Simulation summary

With BEEF-vdW, we obtain for Pt5CuIn4 in Pmm2 a compression modulus of 121 GPa.

Calculations on the (111) surface of VMo in Fd-3m with r²SCAN yield an E$_{vac}$ − E$_{F}$ of 3.86 eV.

With HSE, we obtain for (NH$_{4}$)$_{3}$NaLiAl$_{7}$TiF$_{30}$ in #1 a theoretical E$_{g}$^dir of 5.39 eV and a density ρ of 2.54 g cm⁻³.

Calculations on the (1 0 1) facet of Ni-Pd-Ag compound NiPd$_{2}$Ag in #123 with r²SCAN yield an E$_{vac}$ − E$_{F}$ of 4.58 eV.